Ti2Ir (I4/mmm), neutral Ti vacancy, 27-atom cell by PBEsol → density of states within about 0.4 eV of the Fermi level 0.819 states/eV per atom
SrIrRh2Ga4 (R-3m) by HSE06 → density of states within about 0.4 eV of the Fermi level 0.308 states/eV per atom
Ti2SiMoC4 (P3m1), Pb substituting for Si (site 1 of 2), 1 in 6 by HSE06 → density of states within about 0.4 eV of the Fermi level 0.246 states/eV per atom
BaW4O12 (Im-3m), neutral O interstitial, 34-atom cell by r2SCAN → density of states within about 0.4 eV of the Fermi level 0.364 states/eV per atom
HfZrSi2 (Amm2) by SCAN → density of states within about 0.4 eV of the Fermi level 0.301 states/eV per atom
Cu₂CdGeSe₂Te₂ (Fmm2, #42) by PBEsol → density of states within about 0.4 eV of the Fermi level 0.146 states/eV per atom, shear modulus (Hill average) 22.20 GPa, Young's modulus (Hill average) 59.18 GPa, Poisson's ratio (Hill average) 0.333
Mg-La-Sn compound MgLaSn₂ (I4̄2m, #121), Au_Mg, 1 of 8 replaced by MGGAC → density of states within about 0.4 eV of the Fermi level 0.282 states/eV per atom
ordered MoSe₁.₅Te₀.₅ (P1̄, #2) by r2SCAN+SOC → density of states within about 0.4 eV of the Fermi level 0.270 states/eV per atom